* PtZnIn (F-43m), (110) surface, 4.3 Å film: HSE12s+SOC computed energy band gap 0.00 eV
* MgAg2TiSe4 (I-4): optB86b-vdW computed energy band gap 1.04 eV
* Cu2PdSc8 (C2/m), (110) surface, 4.5 Å film: hybrid DFT (HSE06) computed energy band gap 0.00 eV
* GeLu2O7Sn (Imma): hybrid DFT (HSE06) computed energy band gap 4.72 eV
* Hg3Te5Zn2 (Imm2): HSE12 computed energy band gap 0.93 eV
* Co3HfZr2 (P-3m1), (10-10) surface, 7.7 Å film: hybrid DFT (HSE06) computed energy band gap 0.00 eV
* La2YIn3Se6 (C2/m): hybrid DFT (HSE06) computed energy band gap 1.51 eV
* Ag2RaS4Sn (I222), (010) surface, 3.6 Å film: HSE12s computed energy band gap 2.99 eV
* CaFeO2Cl (C2/m), (100) surface, 14.1 Å film: DFT-PBEsol (remark: not the ground state) computed energy band gap 0.00 eV
* CuMgP (P6_3mc): DFT (r2SCAN) computed energy band gap 0.70 eV
* Ba3IrO6 (C2/m): hybrid DFT (HSE06) computed energy band gap 1.67 eV
* As5HfLa4 (I4), (100) surface, 18.8 Å film: hybrid DFT (HSE06) computed energy band gap 0.00 eV